{"compound": "bare Ru(0001) surface relative to amorphous SiO2 with 4.1 OH nm⁻²", "system": "initial uptake of tricarbonyl(trimethylenemethane)ruthenium after the inhibitor 1-hexyne (100 Pa; a layer with a one-molecule gap in each cell wherever it stays), under 10 Pa of precursor", "method": "transition-state theory on r2SCAN+rVV10 (no better than guessing on published processes)", "remark": "this method missed its lab check on sticking probabilities; first steps on ideal surfaces, not a film's selectivity; one patch of a glass that a learned potential made; the limits are for a further step that takes 1 s or no time; the reference surface relaxed to a lower form; the slab has a lower form; this approach missed its lab check on selectivity; uptake on Ru(0001) is rough", "lower bound on log10 of the ratio of uptake rates, Ru(0001) to SiO2, at 250 °C": -16.7, "lower bound on log10 of the ratio of uptake rates, Ru(0001) to SiO2, at 350 °C": -13.9, "upper limit of log10 of the uptake rate on Ru(0001) over that on SiO2 at 250 °C": -15.2, "upper limit of log10 of the uptake rate on Ru(0001) over that on SiO2 at 350 °C": -10.6}